Computed values

Calculations on the reaction RuO4 → RuO3* + O* on Cu(100)(c(2×2))-Cl with Cl at θ = 0.5 in hollow sites of fourfold coordination (1.01 nm² surface unit cell) with r2SCAN+rVV10 (remark: other bonds change too; the saddle may be that of another motion) yield a Bader partial charge on the reacting Cu atom in the transition-state structure of 0.43 e, a Bader partial charge on the reacting Cl atom in the transition-state structure of -0.40 e, a Bader partial charge on the reacting Ru atom in the transition-state structure of 1.95 e and a Bader partial charge on the reacting O atom in the transition-state structure of -1.09 e.